Calculated properties

barium iridium platinum oxide (BaIrPtO6) in #149 ((0001) plane strained biaxially by +1%) was studied in OFR2, where its computed band gap equals 0.0 eV.
PbSrPBr in R3m was studied in DSH, where its computed band gap equals 2.2 eV.
K2LiGaF6 in Fm-3m was studied in revPBE0, where its computed band gap equals 9.7 eV.
Ga5InTe3Se3 in #8 ((001) plane strained biaxially by -0.5%) was studied in rev-vdW-DF2, where its computed band gap equals 0.7 eV.
Within DFT-LDA, Zr5HfC3N3 in #8 (ε_biax = -3.6% in the (001) plane, all other strains zero) is found to have a computed band gap of 0.0 eV.
Within r2SCAN meta-GGA, Ba2Pd6GaAs in R-3m (-1% uniaxial strain along [0001]) is found to have a computed band gap of 0.0 eV.
Within MS-B86bl, neptunium in #229 is found to have a computed band gap of 0.0 eV. As measured, Np (Pnma) has a band gap of 0 eV (a metal, no gap).
CdN4H8Cl2 in #12 was studied in GGA-PBEsol, where its computed band gap equals 4.0 eV.
Within evGW0@r²SCAN, Ag2Al2S3Te in C2 is found to have a computed band gap of 2.9 eV.
Within GGA-PBEsol, Mg4ZnSeTe4 in Cm (+2.25% biaxial strain in the (001) plane, other dimensions held) is found to have a computed band gap of 1.8 eV.
α-beryllium monoxide (under +5.4% shear between [11-20] and [1-100]) was studied in DSH, where its computed band gap equals 11.3 eV. In the lab, unstrained BeO (P63mc) shows a band gap of 10.6 eV.
Within HSE06 hybrid DFT, TiTe3Se in #40 is found to have a computed band gap of 0.0 eV.